a-SiO2 with OH coverage of 4.1 nm⁻², surface O atom (bonded to Si, and to Mo of the adsorbate; 0.4 Å below the adsorbate-free surface's top heavy atom) beside the adsorbed product of the step O-H* + O-Mo(NtBu)2(NMe2)* → (O)2Mo(NtBu)2* + HNMe2 (earlier: Mo(NtBu)2(NMe2)2 binds at O-H and loses NMe2 as HNMe2), adsorbed at an areal density of 0.69/nm² by HSE06 ΔSCF on r²SCAN+rVV10 geometries (remark: its lab check passed, but had no case like this; one small patch, and a learned potential made the glass; the surface is metastable, as it has a lower form; the product may have lower forms) => O 1s core ionization energy (relative to the vacuum level of the surface with no adsorbate, calibrated using one experimental peak) 536.77 eV, ΔEB(O 1s) relative to the substrate line -1.39 eV